Simulation summary

* Sc2Zn (space group Cmcm): PET-OMat-S (machine-learned potential) compression modulus 64 GPa
* YHfAu4 (space group P4/mmm): GGA-PBEsol compression modulus 145 GPa
* LaRu2Ga2C (space group P4/mmm): PET-OMAD-S (machine-learned potential) compression modulus 146 GPa
* FeNbO4 (space group Cmmm): HSE (remark: not the ground state) compression modulus 211 GPa
* YGeS (space group P4/nmm): HSE compression modulus 85 GPa
* Ga4NAs2Sb (space group I-4): GGA-PBEsol compression modulus 79 GPa
* In3Ga3P5As (space group P3m1): GGA-PBEsol compression modulus 71 GPa
* VGe2W3 (space group P4/mmm): MACE-MPA-0 (machine-learned potential) compression modulus 217 GPa